Simulation summary

With HSE06, we obtain for a nitrogen-on-oxygen substitution next to copper at an interstitial site in m-hafnium oxide (charge +1, spin 1/2, on the O site with 3 Hf at a mean 2.08 Å, about C1 symmetry, nucleus: Hf with 6 O at 2.03 to 2.31 Å and 1 N at 2.09 Å, 3.19 Å from the atom with the most spin) (remark: hardly checked against measurements for such a metal; the isotropic part lacks core polarization) a ¹⁷⁷Hf principal hyperfine coupling constant (smallest in magnitude) of -4.60 MHz, a ¹⁷⁷Hf principal hyperfine coupling constant (middle by magnitude) of -5.41 MHz and a principal component of A(¹⁷⁷Hf) with the largest absolute value of -5.68 MHz. With HSE06, we obtain for a magnesium-on-hafnium substitution next to an yttrium-on-hafnium substitution in HZO (HfZrO4) (Pc) (polar orthorhombic phase, Hf and Zr in alternate (001) planes, charge 0, spin 1/2, about C1 symmetry, nucleus: Hf with 8 O at 2.04 to 2.63 Å, 2.63 Å from the atom with the most spin) (remark: a lower, rearranged state exists; the isotropic part lacks core polarization) a ¹⁷⁷Hf principal hyperfine coupling constant (smallest in magnitude) of -9.50 MHz, a ¹⁷⁷Hf principal hyperfine coupling constant (middle by magnitude) of -10.3 MHz and a principal component of A(¹⁷⁷Hf) with the largest absolute value of -11.3 MHz.